crystal	symmetry	case	method	remark	result
Hf4Ta4MnRu7	P-43m, #215	-	r2SCAN	-	density of states N(E) averaged over approximately EF ± 0.4 eV 0.729 states/eV per atom
SrCa5Pt3Li3	Cm, #8	external pressure of 2 GPa	HSE06	doubtful: the average over energy may be far from the value at the Fermi level itself, and can even change the other way	density of states N(E) averaged over approximately EF ± 0.4 eV 0.454 states/eV per atom
ScU3Cu8Si8	I4mm, #107	+3% equibiaxial strain in (001)	HSE06	-	density of states N(E) averaged over approximately EF ± 0.4 eV 0.276 states/eV per atom; DOS spin polarization near EF 15.33 %; maximum atom-resolved spin moment 2.064 μB
Pd6Ni2AgSn3	C2/m, #12	-	PBEsol	-	density of states N(E) averaged over approximately EF ± 0.4 eV 0.356 states/eV per atom
YW4Cu3O12	Im-3, #204	-	r2SCAN+rVV10	-	density of states N(E) averaged over approximately EF ± 0.4 eV 0.441 states/eV per atom
NiIr2Cu21	P2/m, #10	-	r2SCAN	-	density of states N(E) averaged over approximately EF ± 0.4 eV 0.497 states/eV per atom
LiNbCoAl	P-43m, #215	-	PBEsol	-	density of states N(E) averaged over approximately EF ± 0.4 eV 0.540 states/eV per atom; ΔE vs. F-43m order 183.2 meV atom⁻¹
Ca5Ir3S12	P-62m	+1.6% uniaxial strain along [1-100]	optB88-vdW	-	density of states N(E) averaged over approximately EF ± 0.4 eV 0.682 states/eV per atom